{"formula": "Ba2OTe", "sg": "P4/nmm", "case": "-1% biaxial strain in the (001) plane", "xc": "GAM", "reciprocal of the direction-averaged inverse hole effective mass [m_0]": 0.570, "median photon energy hν for optical transitions [eV]": 4.912, "strain energy Es [meV per atom]": 2.141, "average in-plane normal stress (+ tensile, − compressive) [GPa]": -0.918}
{"formula": "AgCu", "sg": "R-3m", "case": "-1.5% uniaxial strain along [0001]", "xc": "MACE-MPA-0 (machine-learned potential)", "mean atomic volume [Å^3/atom]": 15.2}
{"formula": "Hf3CdHg2Ga6", "sg": "#12", "case": "at a pressure of 3 GPa", "xc": "r2SCAN", "maximum distance from Hg to its first-shell neighbors [Å]": 2.990, "relative change in volume ΔV/V0 [%]": -2.567}
{"formula": "L12 Pt3Ag", "xc": "r2SCAN+SOC", "remark": "doubtful", "density of states N(E) averaged over approximately EF ± 0.2 eV [states/eV per atom]": 0.938}
{"formula": "CaBi2O6", "sg": "#162", "case": "-0.5% (10-10) biaxial strain", "xc": "HSE06", "computed lowest direct band-gap energy E_dir [eV]": 3.020, "reciprocal of the direction-averaged inverse hole effective mass [m_0]": 3.800, "strain energy Es [meV per atom]": 0.437, "average in-plane normal stress (+ tensile, − compressive) [GPa]": -0.692}
{"formula": "Bi3S4", "sg": "#12", "xc": "rev-vdW-DF2", "E_form [eV atom⁻¹]": -0.39}
{"formula": "K3RhClF5", "sg": "Cm", "xc": "HSE06", "mean atomic volume [Å^3/atom]": 22.5}
{"formula": "Fe7InCN", "sg": "#129", "xc": "PBEsol", "mean atomic volume [Å^3/atom]": 10.5}